Zn3VO5 (P2_1, monoclinic) by r2SCAN+U -> energy of formation -1.90 eV per atom
K2CuMn2(SH)S3 (Aem2, orthorhombic) by HSE06 -> theoretical band gap 2.91 eV
NbNi3Se5 (C2/m, monoclinic) by r2SCAN+rVV10 -> density 6.81 g/cm³, energy above competing phases 109 meV/atom, cohesive energy 4.37 eV/atom, states at Fermi level 0.25 per eV per atom
CuFeRh2O5 (P6_3/mmc, hexagonal) by r2SCAN+U -> gain of the lowest order found, collinear or not, over the try's own 20.2 meV per magnetic atom, gain of a non-collinear order with the crystal held 24.9 meV per magnetic atom, angle between the nearest spins that lie on no one line 120 °, gain of a non-collinear order over the lowest collinear one 20.2 meV per magnetic atom, gain of a non-coplanar order over the lowest flat or collinear one 0.0 meV per magnetic atom, lead of the lowest order, collinear or not, over parallel spins 315 meV per magnetic atom
CaLaScHfO6 (P21) by HSE06 -> theoretical band gap 6.10 eV
(001)-oriented YPd15Sn4 surface (P4/mmm, tetragonal) by r2SCAN -> surface energy 1.50 J/m²
Bi4Fe2O9 (R3, rhombohedral) by r2SCAN+rVV10 -> largest atomic moment 3.59 μB, magnetisation 0.00 T, lead of parallel spins over the best other order -264 meV per magnetic atom
Fe2Co2B (Pmmn, orthorhombic) by r2SCAN -> energy of formation -0.22 eV per atom
Sn2MoO4 (P4/nmm) by r2SCAN+rVV10 -> volume 15.1 Å³ per atom
Li4Mg2CdNb2S9 (C2/m) by r2SCAN -> largest atomic moment 0.58 μB, magnetisation 0.00 T, lead of parallel spins over the best other order -26.4 meV per magnetic atom
CuGaAl2O5 (C2/m) by r2SCAN -> density 4.91 g/cm³, energy above competing phases 49 meV/atom, cohesive energy 5.59 eV/atom
CaVSiO4F (C2/c, monoclinic) by r2SCAN+U -> density 3.58 g/cm³, energy above competing phases 35 meV/atom
CuFeHf2O6 (P-1, triclinic) by r2SCAN+U -> lead of parallel spins over the best other order -6 meV per magnetic atom
Ga5TiO4 (P-1, triclinic) by r2SCAN -> volume 13.3 Å³ per atom
ScIn3Se6 (Pmm2, orthorhombic) by r2SCAN+rVV10 -> volume 26.7 Å³ per atom
LiMnSe2 (Fd-3m) by r2SCAN -> volume 18.8 Å³ per atom
Mn2HSBr (I4mm, tetragonal) by r2SCAN+rVV10 -> volume 18.4 Å³ per atom
AuVSe3 (Pm, monoclinic) by r2SCAN+rVV10 -> energy of formation -0.49 eV per atom
NaSrSb (Pnma, orthorhombic) by G0W0 from r2SCAN (with r2SCAN's spin-orbit coupling added) -> theoretical least direct gap by G0W0 with spin-orbit coupling 2.02 eV, theoretical excess of the least direct gap over the band gap by G0W0 with spin-orbit coupling 0.03 eV
Co2Ni3In (Cm, monoclinic) by r2SCAN (remark: the magnetic order is undecided) -> largest atomic moment 2.10 μB, magnetisation 0.81 T, size of the spin polarisation at Fermi level 45 %, lead of parallel spins over the best other order 0.0 meV per magnetic atom
Sc2TiO5 (Cm, monoclinic) by r2SCAN -> net moment 0.00 μB per atom
SrIF (P4/nmm), (001) surface by r2SCAN+rVV10 -> surface energy 0.12 J/m²
GeV2S7 (P1, triclinic) by r2SCAN+rVV10 -> energy of formation -0.72 eV per atom
AuInGa2O6 (C2/m, monoclinic) by r2SCAN -> density 7.80 g/cm³, energy above competing phases 63 meV/atom, cohesive energy 4.35 eV/atom